Computed values

At the r2SCAN+rVV10 level, orthorhombic K<sub>2</sub>CuTaSe<sub>4</sub> (space group Fddd) shows a lowest zone-centre optical mode frequency of 21 cm⁻¹, a frequency of the highest optical mode at the Γ point (LO–TO splitting included) of 298 cm⁻¹ and a Pekar factor 1/ε<sub>∞</sub> − 1/ε_0 of 0.0818. According to r2SCAN+rVV10, Ag2HgI4 (space group P-42m) has a lowest zone-centre optical mode frequency of 20 cm⁻¹ and a frequency of the highest optical mode at the Γ point (LO–TO splitting included) of 129 cm⁻¹. At the r2SCAN+U level, monoclinic KBaGdMo<sub>3</sub>O<sub>12</sub> (space group Cc) shows a lowest zone-centre optical mode frequency of 60 cm⁻¹. At the r2SCAN+rVV10 level, Mg3ZnTe4 (space group P-43m) shows a lowest zone-centre optical mode frequency of 55 cm⁻¹, a frequency of the highest optical mode at the Γ point (LO–TO splitting included) of 296 cm⁻¹ and a mean polar phonon frequency of 210 cm⁻¹. According to DFT (r2SCAN), monoclinic Li<sub>2</sub>MnSnSe<sub>4</sub> (space group Pc) has a lowest zone-centre optical mode frequency of 44 cm⁻¹. At the DFT (r2SCAN) level, CdNpO4 (space group Cmmm) shows a lowest zone-centre optical mode frequency of 86 cm⁻¹. According to r2SCAN+U, triclinic Ba<sub>9</sub>Ca<sub>3</sub>La<sub>4</sub>Fe<sub>8</sub>O<sub>30</sub> (space group P1) has a lowest zone-centre optical mode frequency of 48 cm⁻¹. At the r2SCAN+rVV10 level, stannite Cu<sub>2</sub>MgSnS<sub>4</sub> shows a lowest zone-centre optical mode frequency of 73 cm⁻¹, a frequency of the highest optical mode at the Γ point (LO–TO splitting included) of 378 cm⁻¹ and a highest principal value of the static permittivity tensor ε(0) of 10.0.